{"formula": "Sr2MgBi2", "sg": "Cmc21", "case": "(110) surface, 4.7 Å film", "xc": "HSE06", "surface energy [J/m²]": 0.56}
{"formula": "Fe3SnGe", "sg": "R-3m", "case": "(10-11) surface, 17.0 Å film", "xc": "r²SCAN", "N(E) within ~0.2 eV of EF [states/eV per atom]": 0.519, "spin polarization around the Fermi energy [%]": -22.90, "largest on-site spin moment [μ_B]": 2.969}
{"formula": "NOZr3", "sg": "R-3, rhombohedral", "case": "neutral N vacancy, 30-atom supercell", "xc": "HSE06", "N(E) within ~0.4 eV of EF [states/eV per atom]": 0.339}
{"formula": "CrRh2", "sg": "Cmcm, orthorhombic", "xc": "LDA", "remark": "doubtful: it includes the strain energy of another functional's geometry", "formation enthalpy [eV atom⁻¹]": -0.10}